DFT results

Q: What does scalar-relativistic PBE0 give for an isolated pair of neutral Ga and Nb atoms (lowest electronic state found, classical scattering by the repulsive part of the potential, by centre-of-mass energy) (remark: not checked against measurements)?
A: The momentum-transfer cross section (at 100 eV) is 4.25 Å², the momentum-transfer cross section (at 300 eV) is 2.62 Å², the momentum-transfer cross section (at 1000 eV) is 1.43 Å² and the momentum-transfer cross section (at 3000 eV) is 0.768 Å².

Q: What does r2SCAN+rVV10 give for SiMe3(OMe) adsorbed on bare CoSi2(111), ending in a Si-Co-Si trilayer (molecular adsorbate, areal density 0.91 nm⁻²)?
A: The net Bader charge on the adsorbate is -0.08 e and the work function change on adsorption is -1.47 eV.

Task: estimate the r2SCAN ΔSCF on r2SCAN+rVV10 geometries result for a Cl atom (in BCl2; bonded to B; one of 2 alike) of reacted BCl3 (split into BCl2HO (with OH from the slab, with no bond to the surface) and Cl (on Si)) on Si(100)-(2×1), with one OH and one H on each dimer, and every OH on the same side of the row (coverage 0.85 per nm²) (remark: its lab check passed, but had no case like this; other products may be lower).
Answer: core-level Cl 2p3/2 binding energy (from the vacuum level of the adsorbate-free surface, calibrated to one measured line) 204.55 eV

Task: estimate the harmonic transition-state theory on r2SCAN+rVV10//rev-vdW-DF2 result for CHNH2(ads) → NH2(ads) + CH(ads) on Rh(111) (remark: the same calculation in rev-vdW-DF2 missed its lab check on barriers; the slab's lower magnetic state isn't used).
Answer: log10 of the forward rate constant in s⁻¹ (200 °C) 3.1, log10 of the forward rate constant in s⁻¹ (300 °C) 4.9, log10 of the forward rate constant in s⁻¹ (400 °C) 6.3 and log10 of the backward rate constant in s⁻¹ (300 °C, per site at unit coverages) -0.5